Computed values

Na2CaOF2 in P4/mmm (uniaxial strain ε = +1% along [001]) was studied in GGA-PBEsol, where its computed band gap equals 2.23 eV. Within GGA-PBE, HCdSeCl in P63mc is found to have a density of 3.858 g/cm³, a mean distance to the nearest neighbour of 2.142 Å, a lattice constant a of 4.260 Å, a lattice constant c of 12.48 Å and a mean distance from the Se site to its first shell of neighbours of 1.483 Å. NbW in I41/amd (ε_biax = -3% in the (110) plane) was studied in GGA-PBE, where its lattice constant a equals 6.484 Å, its lattice constant c equals 6.280 Å, its density equals 13.95 g/cm³, its mean distance to the nearest neighbour equals 2.718 Å, its shortest distance from Nb to its first shell of neighbours equals 2.718 Å and its longest distance from Nb to its first shell of neighbours equals 2.838 Å. LaPd2Sb2 in P4/nmm ((100) in-plane biaxial strain of +1%, no out-of-plane cell relaxation) was studied in r²SCAN, where its mean distance to the nearest neighbour equals 2.820 Å, its shortest distance from Sb to its first shell of neighbours equals 2.629 Å and its longest distance from Sb to its first shell of neighbours equals 2.714 Å. Within GGA-PBEsol, a two-dimensional crystal of HfSnSe4 is found to have a lattice constant a of 3.707 Å, a lattice constant b of 6.639 Å, a mean distance to the nearest neighbour of 2.675 Å, a height between the outermost atoms of 3.181 Å, a shortest distance from Hf to its first shell of neighbours of 2.662 Å and a longest distance from Hf to its first shell of neighbours of 2.684 Å. Y2NAs in P3m1 was studied in PET-OMat-S (machine-learned potential), where its elastic constant C11 equals 75.02 GPa, its elastic constant C12 equals 53.54 GPa, its elastic constant C13 equals 60.78 GPa, its elastic constant C33 equals 128.2 GPa and its elastic constant C44 equals -11.81 GPa. ordered MoS0.5SeTe0.5 in P3m1 (ε_biax = +1% in the (0001) plane) was studied in PBE+D3(BJ), where its lattice constant a equals 3.331 Å, its lattice constant c equals 12.74 Å, its density equals 6.911 g/cm³, its mean distance to the nearest neighbour equals 2.528 Å, its shortest distance from Te to its first shell of neighbours equals 2.711 Å and its longest distance from Te to its first shell of neighbours equals 2.711 Å. Within r²SCAN, Ti6AlSiC4 in P-6m2 (remark: doubtful: the average over energy may be far from the value at the Fermi level itself, and can even change the other way) is found to have a density of states within about 0.4 eV of the Fermi level of 0.297 states/eV per atom. Au2PCl in R3m was studied in GGA-PBE, where its density of states within about 0.2 eV of the Fermi level equals 0.323 states/eV per atom and its mean Fermi velocity equals 5.294 10⁵ m/s. Th2N2S in I4/mmm was studied in r²SCAN, where its computed smallest direct gap equals 2.370 eV. TaNbCr3Mn in R3m was studied in MACE-MPA-0 (machine-learned potential), where its elastic constant C44 equals 55.56 GPa. Al2NP in P3m1 (ε_biax = +2.4% in the (0001) plane) was studied in r²SCAN, where its energy relative to the unstrained cell equals 12.61 meV/atom and its mean in-plane stress, positive in tension equals 5.561 GPa. RuFe2Pd in P4/mmm (external pressure of 2 GPa) was studied in MACE-MPA-0 (machine-learned potential), where its volume equals 13.5 Å³/atom. Within LDA, NaAsF4 in R-3m is found to have an elastic constant C13 of 48.24 GPa, an elastic constant C33 of 91.36 GPa, an elastic constant C44 of 35.23 GPa, a Poisson's ratio (Hill average) of 0.331, a longitudinal speed of sound in a polycrystal of 5.278 km/s and a transverse speed of sound in a polycrystal of 2.652 km/s. Ta2WCo9 in R3m was studied in EAM (force field), where its volume equals 12.2 Å³/atom. Within AM05, Bi3N5 in Imm2 is found to have a density of states within about 0.2 eV of the Fermi level of 0.320 states/eV per atom.